r2SCAN+rVV10 predicts that Ba4KSb3O [I4/mcm, no. 140] has a volume per atom of 35.9 Å³/atom. r2SCAN+rVV10 gives HgCdO2 [C2/m] an elastic shear modulus of 23 GPa and a Young's modulus (Y) of 62 GPa. G₀W₀@r2SCAN predicts that BeCdSi2P4 [I-4] has a calculated electronic energy gap E_g in the G0W0 approximation of 2.24 eV. DFT (r2SCAN) gives Ru2Sc3Li [P-3m1, no. 164] a volume per atom of 16.9 Å³/atom. DFT (r2SCAN) predicts that ZrLu2CaN4 [Cmmm, no. 65] has a formation energy per atom of -1.91 eV per atom. DFT (r2SCAN) predicts that Fe4TmSi2 [P42/mnm, no. 136] (without spin polarization) has a mass per unit volume of 8.38 g cm⁻³ and a D(E_F) of 1.474 per eV per atom. an optimally tuned hybrid (PBE-based) gives AlZn2CuS4 [I-42m, no. 121] a tuned amount of Fock exchange in the short range of 27.9 % and a mean-square spread of the Wannier orbital chosen for optimal tuning of 0.65 Å². r2SCAN+rVV10 predicts that In2MnZn4Te8 [I-4m2, no. 119] has a largest local moment of 4.34 Bohr magnetons, a saturation magnetisation μ_0M_s of 0.00 T and a ferromagnetic stabilization energy relative to the lowest competing magnetic order of -13 meV per magnetic atom.